Computed values

GaSc₃Te₆ (space group Cmc2₁, orthorhombic); r²SCAN; r2SCAN gap without the coupling 0.67 eV
InK₃O₆Sc₂ (space group C2/m, monoclinic); r²SCAN; r2SCAN gap without the coupling 4.24 eV
Cs4RbKBi2 (space group P-6m2); r²SCAN; r2SCAN gap without the coupling 0.28 eV
MgZnIn2F6 (space group Fm-3m); r²SCAN; r2SCAN gap without the coupling 3.03 eV
C₁₂H₈N₂O₇S (space group Cc, monoclinic); r²SCAN; r2SCAN gap without the coupling 2.90 eV
RbSrSbS4 (space group P21/m); r²SCAN; r2SCAN gap without the coupling 2.43 eV
BiLi₂SbSe₄ (space group P2/m, monoclinic); r²SCAN; r2SCAN gap without the coupling 1.08 eV
C₁₃H₁₄ClN₃O₂ (space group P2₁, monoclinic); r²SCAN; r2SCAN gap without the coupling 3.56 eV
K2MoO3S (space group C2/m); r²SCAN; r2SCAN gap without the coupling 3.25 eV
AsAuF₆ (space group F4̄3m, cubic); r²SCAN; r2SCAN gap without the coupling 1.54 eV
Cu₃NaSe₄Ti (space group P4̄3m, cubic); r²SCAN; r2SCAN gap without the coupling 1.57 eV
AuFrSe₂ (space group P4/mbm, tetragonal); r²SCAN; r2SCAN gap without the coupling 0.96 eV